Calculated properties

Crystal & System & Method & Remark & Energy of the reaction-path starting point relative to the neutral dangling bond and HCl at infinite separation [eV] \\
\hline
Si₂Ge-back-bonded Ge dangling bond near the interface of SiO$_{2}$ with strain-free Si$_{0.5}$Ge$_{0.5}$(001) & 0.9 Å into the Si0.5Ge0.5 from interface 1, total charge 0, reaction: Ge• + HCl → Ge-Cl + H & r²SCAN+rVV10 & one path at one site in one model; the released atom ends up bonded, not free; an end point may not be fully relaxed; the path dips below its start; not checked against measurements & 0.52 \\